Calculated properties

At the SevenNet-l3i5 (machine-learned potential) level, Y₄PdGa₃ in #44 shows a bulk modulus B of 69 GPa.

At the PET-MAD-S 1.6 (machine-learned potential) level, magnesium hexafluorotitanate in #163 shows a bulk modulus B of 35 GPa.

According to MACE-MPA-0 (machine-learned potential), Zr₄Si₂CN in #164 (on the lattice of Ti4Si2CN) has a bulk modulus B of 405 GPa.

According to PET-OMat-S (machine-learned potential), W2Co3Cu in R-3m has a bulk modulus B of 236 GPa.

At the SevenNet-l3i5 (machine-learned potential) level, La4InSbSe2 in P2/m shows a bulk modulus B of 55 GPa.

According to DFT-HSE06, OsIn₃ in #136 has a bulk modulus B of 107 GPa.

At the MACE-MPA-0 (machine-learned potential) level, ordered Cs₂PdTe₁.₅Se₀.₅ in #12 (Cm order with 0% unlike pairs) shows a bulk modulus B of 20 GPa.

According to PET-OMAD-S (machine-learned potential), TaPb₂ in #70 has a bulk modulus B of 94 GPa.